Computed values

We ran PBEsol on F impurity at the bcc-Mo Σ13(510)[001] STGB (solute coverage of one atom per 0.76 nm²) (remark: only its sign in r2SCAN was checked against measurements) and found that its Rice-Wang ΔW_sep per solute, no solute migration to a better surface site after cleavage (< 0 embrittling) is -2.78 eV.
When Zn at the Σ11 (113)[1-10] symmetric tilt grain boundary of fcc Cu (solute coverage of one atom per 0.85 nm²) is calculated with PBEsol (remark: only its sign in r2SCAN was checked against measurements), the Rice-Wang embrittlement energy per solute atom, signed negative for embrittlers and positive for cohesion enhancers, solute at its lowest-energy site on either fracture surface is -0.25 eV.
We ran r2SCAN on Cr at the [1-210](10-12) STGB in hcp Ru (tilt axis [1-210], boundary plane (10-12)) (solute coverage of one atom per 0.69 nm²) (remark: only its sign was checked against measurements) and found that its Rice-Wang ΔW_sep per solute, no solute migration to a better surface site after cleavage (< 0 embrittling) is 0.10 eV and its change in work of separation per unit area (solute left in its as-cleaved position) is 0.02 J m-2.